Q: What does HSE06 hybrid DFT give for vanadium (V, which isn't a vacancy) on In's site in InAl3P4 (space group P-43m) (an ordered alloy)?
A: The nearest-neighbour distance dNN of V (neighbour: P), charge 0 is 2.40 Å, the Δr(V) from the lattice site, q = 0 is 0.01 Å, the nearest-neighbour distance dNN of V (neighbour: P), charge -1 is 2.44 Å and the Δr(V) from the lattice site, q = -1 is 0.10 Å.